DFT results

Q: What does r2SCAN+SOC give for Ag3GeF7 (space group No. 8) (remark: The undoped crystal's own electrons and holes change the coefficient by 10 μV/K or more up to 10¹⁹ per cm³ at 900 K, and the second set's often at heavier doping and lower temperature too. Those values hang on the gap, and on giving electrons and holes the same relaxation time. r2SCAN usually makes a gap too narrow. HSE06 gives these bands a gap of 2.51 eV; The holes are so heavy that they may hop rather than move in bands, which the calculation assumes)?
A: The intrinsic S(900 K) along the σ_max axis is -510 uV/K, the thermoelectric power of the undoped crystal along its second-best conducting axis at 900 K is -681 uV/K and the intrinsic Seebeck coefficient along the least conductive principal axis at 900 K is -675 uV/K.

Task: estimate the r2SCAN+rVV10 and r2SCAN result for Au2BaGeSe2S2 (space group No. 5).
Answer: frequency of the most intense Raman mode 235 cm-1, percentage share of the strongest Raman line in the spectrum's area 39, absolute Raman scattering efficiency of the strongest line 4500 ×10⁻⁹ per cm per sr, total Raman scattering efficiency S 12000 ×10⁻⁹ per cm per sr and average electronic dielectric constant 6.79